Calculated properties

double perovskite strontium aluminum tantalate, Sb atom occupying an Al lattice site (SbAl), site fraction 1/4; r2SCAN; substitutional energy 8.1 eV
Sc3SnN2 (space group P6_3/mmc), O atom occupying a N lattice site (ON), site fraction 1/12; SevenNet-l3i5 (machine-learned potential); substitutional energy -2.3 eV